First-principles data

r²SCAN+rVV10 predicts that Ag2SiTeO6 (space group R3) has an average volume per atom of 12.1 Å3/atom.

CAM-B3LYP predicts that chalcopyrite BCuSe2 (-1.5% strain applied along the [001] axis) has an average volume per atom of 17.2 Å3/atom.

HSE06 gives HgMnO2Se2Sr2 (space group #8) an average volume per atom of 22.6 Å3/atom.

r2SCAN predicts that Mo2Si8VW (space group #123) has an average volume per atom of 13.2 Å3/atom.

PET-OMat-S (machine-learned potential) gives Ti2CoAl3 (space group P4/mmm) an average volume per atom of 14.7 Å3/atom.

HSE06 gives CdZnAlIn3O8 (space group R3m) an average volume per atom of 12.4 Å3/atom.

HSE06 gives Ag3BiSe4 (space group C2/m) an average volume per atom of 23.6 Å3/atom.

PET-OMat-S (machine-learned potential) gives half-Heusler GeNiZr (space group #216) (+1.5% (001) biaxial strain) an average volume per atom of 17.3 Å3/atom.

r2SCAN gives BiCsS2 (space group #160) an average volume per atom of 30.8 Å3/atom.

GFN1-xTB (tight binding) gives ordered Sn0.5Ge0.25Si0.25 (space group #156) an average volume per atom of 27.6 Å3/atom.

r²SCAN+rVV10 predicts that FePbF6 (space group Fm-3m) has an average volume per atom of 17.8 Å3/atom.

BEEF-vdW predicts that GaGeInSe3 (space group #42) has an average volume per atom of 24.9 Å3/atom.